DFT results

rev-vdW-DF2 gives a two-dimensional (2D) nanosheet of TaS2 a density of states within about 0.2 eV of the Fermi energy of 0.751 states/eV per atom.

LDA predicts that a sheet of NbS2 (two layers, parallel, S over S) has a density of states within about 0.2 eV of the Fermi energy of 0.832 states/eV per atom.